[r2SCAN+U] FeVO3 (P21/c): mean Bader effective charge Q_B of Fe = 1.51 e, mean Bader effective charge Q_B of V = 2.16 e, mean Bader effective charge Q_B of O = -1.22 e
[r2SCAN] rhombohedral AgGa (R-3m): mean Bader effective charge Q_B of Ag = -0.08 e, mean Bader effective charge Q_B of Ga = 0.08 e
[r2SCAN] orthorhombic Ti2Nb3Zn3 (Pmmm): mean Bader effective charge Q_B of Ti = 1.06 e, mean Bader effective charge Q_B of Nb = 0.09 e, mean Bader effective charge Q_B of Zn = -0.80 e
[r2SCAN] monoclinic RuP4 (ruthenium tetraphosphide) (C2/c): mean Bader effective charge Q_B of Ru = 0.19 e, mean Bader effective charge Q_B of P = -0.05 e
[r2SCAN] NiPt9Zn2 (P4/mmm): mean Bader effective charge Q_B of Ni = 0.56 e, mean Bader effective charge Q_B of Pt = -0.24 e, mean Bader effective charge Q_B of Zn = 0.81 e
[r2SCAN] UCoGa (P-62m): mean Bader effective charge Q_B of U = 1.13 e, mean Bader effective charge Q_B of Co = -0.86 e, mean Bader effective charge Q_B of Ga = -0.27 e
[r2SCAN+U] Fe3(PO4)2(OH)2 (P21/c): mean Bader effective charge Q_B of Fe = 1.87 e, mean Bader effective charge Q_B of H = 0.63 e, mean Bader effective charge Q_B of P = 3.90 e, mean Bader effective charge Q_B of O = -1.47 e
[r2SCAN+U] monoclinic Y5V2O12 (C2/m): mean Bader effective charge Q_B of Y = 2.25 e, mean Bader effective charge Q_B of V = 2.29 e, mean Bader effective charge Q_B of O = -1.32 e